Simulation summary

compound	symmetry	case	method	theoretical band gap [eV]
TiPtSe<sub>4</sub>	P2/m	on the lattice of TiPtS4	vdW-DF-C09	0.00
Ta<sub>2</sub>AuPd	Pmmm	-	r²SCAN	0.00